At the PBE0-D3(BJ)//ωB97X-D3(BJ) level, gaseous RuOI⁺ (singlet, cation of: iodooxoruthenium) (remark: a ground state's spin is unsure) shows an electronic spin-state splitting (quintet minus singlet) of 0.00 eV.
At the ωB97M-V//ωB97X-D3(BJ) level, gaseous OsBr4 (name: osmium tetrabromide) (remark: a ground state's spin is unsure) shows an electronic spin-state splitting (quintet minus singlet) of 0.05 eV and a triplet energy relative to the singlet (without ZPE) of 0.27 eV.
At the ωB97M-V//ωB97X-D3(BJ) level, gaseous Mo(CO)(NO)⁻ (singlet, anion of: carbonyl(nitrosyl)molybdenum) (remark: spin-contaminated) shows an electronic spin-state splitting (quintet minus singlet) of 0.17 eV.
According to B2GP-PLYP-D3(BJ)//ωB97X-D3(BJ), gaseous FeBr2(CO)4 (name: dibromotetracarbonyliron) has an electronic spin-state splitting (quintet minus singlet) of 1.13 eV.